{"formula": "gaseous VH(OEt)3", "case": "name: triethoxohydridovanadium", "xc": "ωB97X-D3(BJ)", "center–ligand internuclear distance R(V–H) [Å]": 1.627, "shortest central atom–ligand distance d(V–O) [Å]": 1.748, "center-to-ligand d_max(V–O) [Å]": 1.777, "smallest H–V–O bond angle [degrees]": 100, "θ_max(H–V–O) [degrees]": 105, "O-V-O bond angle (min.) [degrees]": 110}